With r2SCAN+rVV10, we obtain for one cesium atom on free-standing monolayer 1H-WSe2 with oxygen in place of one selenium of the upper face (where it lands from below) (remark: the spin state depends on the k-mesh) a local magnetic moment on the Cs atom from Hirshfeld partitioning of 0.00 Bohr magnetons and a total spin moment M_tot of 1 Bohr magnetons.